Computed values

r²SCAN+rVV10 gives the reaction Co(CO)3(NO) → Co(CO)2(NO)* + CO* on bare ruthenium(0001) (1.01 nm² surface unit cell) (remark: not checked against measurements) a reaction energy before product desorption, relative to the separated reactants, with the surface annealed of -4.21 eV. transition-state theory on r²SCAN+rVV10 predicts that the reaction [C8H17O3P]H* + Ru(EtCp)2 → [C8H17O3P]Ru(EtCp)* + EtCpH (Ru(EtCp)2 = bis(ethylcyclopentadienyl)ruthenium) at a full inhibitor layer of octylphosphonic acid (bound by OctPO3H2 → PC8H18O3* + ½ H2; 5.4 per nm²), less one molecule per cell, on bare copper(111) (A = 1.48 nm², P = 10 Pa) (remark: not checked against measurements; from a constrained structure, not a true saddle; the final products' energy is unknown; the reference layer relaxed to a lower form; with estimated vibrations) has a log10 of the net rate per site in s⁻¹ at 150 °C, ignoring competing reactions of -81.9, a log10 of the net rate per site in s⁻¹ at 250 °C, ignoring competing reactions of -66.3 and a log10 of the net rate per site in s⁻¹ at 350 °C, ignoring competing reactions of -55.7. transition-state theory on optB88-vdW//r²SCAN+rVV10 predicts that the reaction Cl* + MoO2Cl2 → MoO2Cl3* (bound by one of its O in the place of that Cl) on Cl-terminated monoclinic HfO$_2$($\bar{1}$11) (2.3 terminal and 6.9 bridging Cl nm⁻²) (A = 1.31 nm², P = 10 Pa) (remark: r2SCAN+rVV10 missed its lab check on sticking probabilities; includes the strain of a crowded layer) has an Arrhenius activation energy of the reaction from the adsorbed state at 250 °C of 0.66 eV, a log10 of the forward rate constant from the adsorbed state (s⁻¹) at 250 °C of 5.1, a decadic logarithm of the reverse reaction rate constant, k in s⁻¹, at 250 °C of 6.0 and a log10(forward TOF / s⁻¹) at 250 °C, without the back reaction of -3.3. r²SCAN+rVV10 gives the reaction MoCl5 → MoCl4* + Cl* at a full inhibitor layer of imidazole (bound by imidazole → C3H3N2* + ½ H2; 6.1 per nm²) on bare W(110) (1.48 nm² cell) (remark: the inhibitors move aside, over an unknown barrier) an atoms-in-molecules (AIM) charge of the reacting W atom at the transition state of 0.28 e, an atoms-in-molecules (AIM) charge of the reacting Mo atom at the transition state of 1.64 e and an atoms-in-molecules (AIM) charge of the reacting Cl atom at the transition state of -0.69 e. transition-state theory on HSE06-D3(BJ)//r²SCAN+rVV10 gives (cyclopentadienyl)indium adsorbed on a full inhibitor layer of (dimethylamino)trimethylsilane (bound by SiMe3(NMe2) + H* → SiC3H9* + C2H7N; 2.7 per nm²), less one molecule per cell, on amorphous Al$_2$O$_3$ with 7.2 OH per 100 Å² of surface (1.11 nm² surface unit cell) (remark: not checked against measurements; one patch of a glass that a learned potential made; the slab has a lower form; with estimated vibrations) an Arrhenius activation energy for molecular desorption (250 °C) of 0.88 eV, a log10[k$_{des}$,mol (s⁻¹)] at 150 °C of 5.6, a log10[k$_{des}$,mol (s⁻¹)] at 250 °C of 7.6 and a log10[k$_{des}$,mol (s⁻¹)] at 350 °C of 9.0. r²SCAN+rVV10 predicts that the reaction O-H* + Co(iPr-amd)2 → O-Co(iPr-amd)* + HiPr-amd (Co(iPr-amd)2 = bis(N,N'-diisopropylacetamidinato)cobalt) at a full inhibitor layer of (dimethylamino)trimethylsilane (bound by SiMe3(NMe2) + H* → SiC3H9* + C2H7N; 0.7 per nm²) on methylated amorphous SiO2 (a model of SiOCH), with 2.8 Si-CH3 and 1.4 OH per nm² (1.45 nm² cell) (remark: not checked against measurements; from a constrained structure, not a true saddle; one patch of a glass that a learned potential made; the slab may have a lower form) has an apparent barrier (transition state vs. separated reactants) of -0.44 eV, an activation barrier from the adsorbed state of 0.39 eV and an increase in TS energy caused by the inhibitor, relative to the uninhibited surface, each at its best site of 0.47 eV. r²SCAN+rVV10 gives HfCl4 adsorbed on a full inhibitor layer of phenol (bound by phenol → C6H5O* + H*; 1.7 per nm²) on a-Si$_3$N$_4$ with an areal density of 4.3 per nm² for NH$_2$ and 4.3 per nm² for NH (1.16 nm² surface unit cell) (remark: one patch of a glass that a learned potential made; the slab has a lower form) a minimum Cl(molecule)–H(surface) distance of 2.18 Å, a minimum Hf(molecule)–N(surface) distance of 2.34 Å, an elevation of the precursor's Hf above the highest non-hydrogen atom of the undisturbed layer of -2.1 Å and a Q$_{Bader}$(adsorbate) of -0.14 e. transition-state theory on optB88-vdW//r²SCAN+rVV10 predicts that the reaction MoOCl4 → MoCl4* + O* (in which further bonds part too) on TiN(111):F (one F in each N site of the next layer to grow) (A = 0.93 nm², P = 10 Pa) (remark: r2SCAN+rVV10 missed its lab check on sticking probabilities; a structure isn't fully relaxed; includes a rearrangement of the surface; its electronic state is in doubt; other bonds change too; the path was followed in a higher electronic state; the saddle may be that of another motion) has a log10 of the net rate per site in s⁻¹ at 150 °C, ignoring competing reactions of 4.0, a log10 of the net rate per site in s⁻¹ at 250 °C, ignoring competing reactions of 3.2, a log10 of the net rate per site in s⁻¹ at 350 °C, ignoring competing reactions of 2.5 and a log10 of the net rate per site in s⁻¹ at 450 °C, ignoring competing reactions of 1.2. transition-state theory on r²SCAN+rVV10 predicts that the reaction C8H20NSi* → CH2* + C7H18NSi* at a full inhibitor layer of butyl(dimethylamino)dimethylsilane (bound by SiMe2(nBu)(NMe2) → SiC8H20N* + ½ H2; 2.0 per nm²) on bare molybdenum(110) (1.54 nm² surface unit cell) (remark: this method missed its lab check on layers' densities and losses; an unconfirmed saddle; faster ways of decomposing weren't searched; the product can fall back, so it assumes a further step that takes 1 s; the products may lie far above their lowest places; with estimated vibrations) has a log10 of the net rate per site in s⁻¹ at 150 °C, ignoring competing reactions of 3.6, a log10 of the net rate per site in s⁻¹ at 250 °C, ignoring competing reactions of 2.9, a log10 of the net rate per site in s⁻¹ at 350 °C, ignoring competing reactions of 2.4 and a log10 of the net rate per site in s⁻¹ at 450 °C, ignoring competing reactions of 2.1.